Simulation summary

## Y2Pd2Si (C2/c)
r2SCAN results
states at the Fermi level per eV per atom of its element (Y 4d): 0.55
states at the Fermi level per eV per atom of its element (Pd 4d): 0.10
states at the Fermi level per eV per atom of its element (Si 3p): 0.27

## CaSc3Se4 (Cmmm)
r2SCAN results
states at the Fermi level per eV per atom of its element (Ca 3d): 0.27
states at the Fermi level per eV per atom of its element (Sc 3d): 1.30
states at the Fermi level per eV per atom of its element (Se 4p): 0.062

## LaZrSn (P4/nmm)
r2SCAN results
states at the Fermi level per eV per atom of its element (La 5d): 0.61
states at the Fermi level per eV per atom of its element (La 4f): 0.059
states at the Fermi level per eV per atom of its element (Zr 4d): 0.61
states at the Fermi level per eV per atom of its element (Sn 5s): 0.008
states at the Fermi level per eV per atom of its element (Sn 5p): 0.22

## La₂Pt₅Si (Imm2)
r2SCAN results
states at the Fermi level per eV per atom of its element (La 5d): 0.27
states at the Fermi level per eV per atom of its element (La 4f): 0.036
states at the Fermi level per eV per atom of its element (Pt 5d): 0.12
states at the Fermi level per eV per atom of its element (Si 3p): 0.17